Computed values

We ran HSE06 hybrid DFT on Ba₅GeBi₂ (space group Pnma) and found that its theoretical least direct gap is 0.81 eV, its theoretical band gap with spin-orbit coupling is 0.53 eV and its theoretical least direct gap with spin-orbit coupling is 0.53 eV.
When Ti₂AuB₂ (space group Cmmm) is calculated with r2SCAN meta-GGA, the states at Fermi level with spin-orbit coupling is 0.35 per eV per atom.
When Li2AgBi3Se6 (space group C2/m) is calculated with r2SCAN meta-GGA, the mean Bader charge (Li) is 0.91 e, the mean Bader charge (Ag) is 0.41 e, the mean Bader charge (Bi) is 1.16 e and the mean Bader charge (Se) is -0.95 e.
We ran r2SCAN meta-GGA on Y3SiO (space group Pnma) and found that its theoretical band gap is 0.00 eV.
When U₂Co₃Si (space group P6₃/mmc) is calculated with r2SCAN meta-GGA, the states at Fermi level with spin-orbit coupling is 0.88 per eV per atom.
We ran r2SCAN+rVV10 on Sn₆As₂TeSe₃ (space group C2/m) and found that its states at the Fermi level per eV per atom of its element (Sn 5s) is 0.19, its states at the Fermi level per eV per atom of its element (Sn 5p) is 0.19, its states at the Fermi level per eV per atom of its element (As 4s) is 0.022, its states at the Fermi level per eV per atom of its element (As 4p) is 0.44, its states at the Fermi level per eV per atom of its element (Te 5s) is 0.018 and its states at the Fermi level per eV per atom of its element (Te 5p) is 0.30.
When AmS2Cl2 (space group C2/m) is calculated with r2SCAN+rVV10, the shear modulus is 6.8 GPa, the Young's modulus is 17.9 GPa, the Poisson ratio is 0.32, the density is 4.71 g/cm³, the hydrostatic bulk modulus is 15.5 GPa and the universal anisotropy index is 2.4.
We ran r2SCAN+rVV10 on Rb5OIBr2 (space group Immm) and found that its electron mass (along a) is 0.36 m_e, its electron mass (along b) is 0.40 m_e and its electron mass (along c) is 0.42 m_e.
When Rb₂SnTe₃O₁₂ (space group R3̄m) is calculated with r2SCAN meta-GGA, the electron density of states mass is 0.31 m_e, the effective density of conduction states at 300 K is 4.4e+18 per cm³, the distance to the next conduction band is 4.14 eV, the hole mass is 3.5 m_e, the hole density of states mass is 9.7 m_e and the effective density of valence states at 300 K is 7.6e+20 per cm³.
We ran r2SCAN meta-GGA on LaMgAu₄Ga₂ (space group R3̄m) and found that its width of hyperbolic range is 0.00 eV and its mean interband ε2 from 800 to 2500 nm is 49.
We ran r2SCAN+U+rVV10 on Cs₂MoBr₄Cl₂ (space group C2/m) and found that its energy above hull is 25 meV/atom and its density is 4.32 g/cm³.
When LaYAs (space group I4/mmm) is calculated with r2SCAN+rVV10, the electrons per atom (filled shells, La 5d) is 2.5, the band centre from the Fermi level (filled shells, La 5d) is -1.85 eV, the electrons per atom (filled shells, La 4f) is 0.2, the band centre from the Fermi level (filled shells, La 4f) is -1.25 eV, the electrons per atom (filled shells, Y 4d) is 2.0 and the electrons per atom (filled shells, As 4s) is 1.5.
We ran r2SCAN meta-GGA on Ta₄Rh₅In (space group P4/mmm) and found that its absorption of a small sphere in water (400 to 700 nm) is 12 μm²/μm³ and its absorption of a small sphere in water (700 to 1350 nm) is 5.6 μm²/μm³.
When SnVSbO6 (space group P42nm) is calculated with r2SCAN+U, the electrons per atom (filled shells, Sn 5s) is 0.6, the band centre from the valence band top (filled shells, Sn 5s) is -8.18 eV, the electrons per atom (filled shells, Sn 5p) is 0.9, the band centre from the valence band top (filled shells, Sn 5p) is -5.73 eV, the electrons per atom (filled shells, V 3d) is 3.0 and the band centre from the valence band top (filled shells, V 3d) is -2.22 eV.
We ran r2SCAN meta-GGA on Y₂Co₃NiP₄ (space group P4̄m2) and found that its electrons per atom (filled shells, Y 4d) is 2.3, its electrons per atom (filled shells, Co 3d) is 8.0, its band centre from the Fermi level (filled shells, Co 3d) is -2.22 eV, its electrons per atom (filled shells, Ni 3d) is 8.9, its band centre from the Fermi level (filled shells, Ni 3d) is -2.39 eV and its electrons per atom (filled shells, P 3p) is 3.7.
We ran r2SCAN shifted to the HSE06 gap on K₄BaU₃O₁₂ (space group Im3̄m) and found that its onset of direct absorption at 10 per μm is 4.35 eV, its direct absorption at 589 nm is 0.00 per μm and its efficiency of an ideal solar cell 0.5 μm thick by direct absorption is 0.0 %.